At the rev-vdW-DF2 level, the γ-TiAl(110) slab with one H-for-Al substitution 5.5 Å from its Al-terminated surface (indices of the four-atom cell, H sits at the side of the vacancy, whose formation is included) shows a height of H relative to the top atomic plane of the clean surface of -5.56 Å, a Δr(H) relative to the lattice site of 1.45 Å, a distance from the hydrogen atom to its nearest titanium neighbor of 2.01 Å, a q_Bader(H) of -0.58 e and a maximum host-atom displacement of 0.07 Å.
According to rev-vdW-DF2, subsurface interstitial H under the Ru(10-10) surface (the most weakly bound atom of an adsorbed layer of 14.4 H atoms/nm² (10 per cell), with the others left on the surface, most stable site 2.15 to 4.3 Å deep) has a height of H relative to the top atomic plane of the clean surface of -3.82 Å, a distance from the hydrogen atom to its nearest ruthenium neighbor of 1.91 Å, a nearest-neighbor H–H distance between this atom and the rest of the layer of 5.16 Å and a q_Bader(H) of -0.17 e.